Calculated properties

Formula & Space group & Case & Method & Result \\
\hline
Ni2PtFe6 (1 0 0) surface & C2/m & t_film = 10.5 Å & PBEsol & mean nearest-neighbour (NN) spacing 2.455 Å; geometric slab thickness excluding atomic radii 9.769 Å; minimum distance between any two atoms 2.378 Å \\
RuWTi2 (1 1 0) surface & P4/mmm & t_film = 4.3 Å & r2SCAN & mean nearest-neighbour (NN) spacing 2.547 Å; geometric slab thickness excluding atomic radii 2.381 Å; minimum distance between any two atoms 2.537 Å \\
ScSbTe3 & Pnma & (010) surface, 4.2 Å film & r2SCAN & mean nearest-neighbour (NN) spacing 2.770 Å; geometric slab thickness excluding atomic radii 4.457 Å; minimum distance between any two atoms 2.727 Å \\
AlB2-type hafnium diboride (10-11) surface & P6/mmm & t_film = 19.2 Å & r2SCAN & mean nearest-neighbour (NN) spacing 2.023 Å; geometric slab thickness excluding atomic radii 17.63 Å; minimum distance between any two atoms 1.766 Å \\
In2Ge (1 1 0) surface & Fm-3m & t_film = 9.5 Å & r2SCAN & mean nearest-neighbour (NN) spacing 2.910 Å; geometric slab thickness excluding atomic radii 7.455 Å; minimum distance between any two atoms 2.854 Å \\
NiCo3Rh2 (11-20) surface & P3m1 & t_film = 7.7 Å & PBEsol & mean nearest-neighbour (NN) spacing 2.402 Å; geometric slab thickness excluding atomic radii 6.526 Å; minimum distance between any two atoms 2.335 Å \\
GaMn2Ge (1 1 0) surface & I4mm & t_film = 7.7 Å & r2SCAN & mean nearest-neighbour (NN) spacing 2.527 Å; geometric slab thickness excluding atomic radii 6.673 Å; minimum distance between any two atoms 2.465 Å \\
PtAg3 & - & (010) film, about 8 Å thick ({110} on the underlying cubic axes), with Cu for the outermost Ag & PBEsol & mean nearest-neighbour (NN) spacing 2.580 Å; separation of the outermost nuclei along the surface normal 6.575 Å; dNN between a substituted site and the rest of the film 2.533 Å \\
BaScCuTe3 & P21/m & (110) surface, 7.6 Å film & HSE06 & mean nearest-neighbour (NN) spacing 2.805 Å; geometric slab thickness excluding atomic radii 7.275 Å; minimum distance between any two atoms 2.550 Å \\
AgPdY2 (1 1 0) surface & P4/mmm & t_film = 9.9 Å & r2SCAN & mean nearest-neighbour (NN) spacing 2.905 Å; geometric slab thickness excluding atomic radii 7.620 Å; minimum distance between any two atoms 2.835 Å \\
Ti4CoSn & P4/mcc & (101) surface, 4.0 Å film & r2SCAN & mean nearest-neighbour (NN) spacing 2.423 Å; geometric slab thickness excluding atomic radii 3.350 Å; minimum distance between any two atoms 2.170 Å \\
NiCo3Fe3 (11-20) surface & R3m & t_film = 4.9 Å & PBEsol & mean nearest-neighbour (NN) spacing 2.353 Å; geometric slab thickness excluding atomic radii 3.821 Å; minimum distance between any two atoms 2.327 Å \\
CuSc3 (0 1 0) surface & Immm & t_film = 9.5 Å & r2SCAN & mean nearest-neighbour (NN) spacing 2.722 Å; geometric slab thickness excluding atomic radii 7.672 Å; minimum distance between any two atoms 2.655 Å \\
TaNb2Mo3 & Amm2 & (110) surface, 7.8 Å film & r2SCAN & mean nearest-neighbour (NN) spacing 2.610 Å; geometric slab thickness excluding atomic radii 6.448 Å; minimum distance between any two atoms 2.498 Å \\
NiPt4Fe5 (1 1 0) surface & Pmmm & t_film = 8.6 Å & PBEsol & mean nearest-neighbour (NN) spacing 2.540 Å; geometric slab thickness excluding atomic radii 6.537 Å; minimum distance between any two atoms 2.410 Å \\
Nb7S12 & C2/m & atomically thin sheet, 2-layer slab & r²SCAN+D3(BJ) & mean nearest-neighbour (NN) spacing 2.461 Å; separation of the outermost nuclei along the surface normal 21.65 Å; average interlayer distance d 12.33 Å \\
Hf4Se (1 0 0) surface & I-42d & t_film = 16.5 Å & r2SCAN & mean nearest-neighbour (NN) spacing 2.705 Å; geometric slab thickness excluding atomic radii 15.28 Å; minimum distance between any two atoms 2.651 Å \\
CrB-type SrGe & Cmcm & (001) surface, 10.3 Å film & r2SCAN & mean nearest-neighbour (NN) spacing 2.910 Å; geometric slab thickness excluding atomic radii 8.894 Å; minimum distance between any two atoms 2.511 Å \\
Al5AgCo4 (1 1 0) surface & P4/mmm & t_film = 4.0 Å & r2SCAN & mean nearest-neighbour (NN) spacing 2.464 Å; geometric slab thickness excluding atomic radii 2.111 Å; minimum distance between any two atoms 2.398 Å \\
neptunium tribromide (0001) surface & P6_3/m & t_film = 8.7 Å & PBEsol & mean nearest-neighbour (NN) spacing 2.877 Å; geometric slab thickness excluding atomic radii 10.37 Å; minimum distance between any two atoms 2.876 Å \\
Ca3Zn4 & Immm & (010) surface, 11.1 Å film & r2SCAN & mean nearest-neighbour (NN) spacing 2.774 Å; geometric slab thickness excluding atomic radii 8.771 Å; minimum distance between any two atoms 2.474 Å \\
Zr3TaN2 & Cmcm & (010) surface, 11.0 Å film & r2SCAN & mean nearest-neighbour (NN) spacing 2.186 Å; geometric slab thickness excluding atomic radii 10.36 Å; minimum distance between any two atoms 2.045 Å \\
CoRuSc2 (1 1 0) surface & Fm-3m & t_film = 6.6 Å & r2SCAN & mean nearest-neighbour (NN) spacing 2.671 Å; geometric slab thickness excluding atomic radii 4.464 Å; minimum distance between any two atoms 2.591 Å \\
Cu2AgCo (11-20) surface & R3m & t_film = 5.2 Å & r2SCAN & mean nearest-neighbour (NN) spacing 2.441 Å; geometric slab thickness excluding atomic radii 4.397 Å; minimum distance between any two atoms 2.300 Å \\
ordered In0.5Ga0.5Se0.5Te0.5 & P3m1 & atomically thin sheet, 1L & HSE06+D3 & mean nearest-neighbour (NN) spacing 2.627 Å; separation of the outermost nuclei along the surface normal 5.160 Å; lattice parameter along the a axis 4.047 Å \\
AlCuNi2 (1 1 0) surface & Pmmm & t_film = 6.2 Å & r2SCAN & mean nearest-neighbour (NN) spacing 2.412 Å; geometric slab thickness excluding atomic radii 4.270 Å; minimum distance between any two atoms 2.372 Å \\
Al2CoHf (0 0 1) surface & Cmcm & t_film = 13.2 Å & r2SCAN & mean nearest-neighbour (NN) spacing 2.455 Å; geometric slab thickness excluding atomic radii 12.38 Å; minimum distance between any two atoms 2.379 Å \\
HfNiAl & P-62m & (10-10) surface, 11.8 Å film & r2SCAN & mean nearest-neighbour (NN) spacing 2.517 Å; geometric slab thickness excluding atomic radii 10.48 Å; minimum distance between any two atoms 2.407 Å \\
Ni3Fe & P4/nmm & (100) surface, 6.1 Å film & r2SCAN & mean nearest-neighbour (NN) spacing 2.387 Å; geometric slab thickness excluding atomic radii 4.777 Å; minimum distance between any two atoms 2.361 Å \\
BaCu2Sb2Se6 & P-1 & (010) surface, 13.6 Å film & HSE06 & mean nearest-neighbour (NN) spacing 2.510 Å; geometric slab thickness excluding atomic radii 11.89 Å; minimum distance between any two atoms 2.382 Å \\
IrIn2 & - & (110) film, about 9 Å thick, with Sn for the outermost In & PBEsol & mean nearest-neighbour (NN) spacing 2.693 Å; separation of the outermost nuclei along the surface normal 6.675 Å; dNN between a substituted site and the rest of the film 2.694 Å \\
Au4BaAs2 & - & (100)-oriented film, approximately 12 Å thick, indexed in the ordered unit cell, with Hg on the outermost Au sites & PBEsol & mean nearest-neighbour (NN) spacing 2.689 Å; separation of the outermost nuclei along the surface normal 13.02 Å; dNN between a substituted site and the rest of the film 2.942 Å \\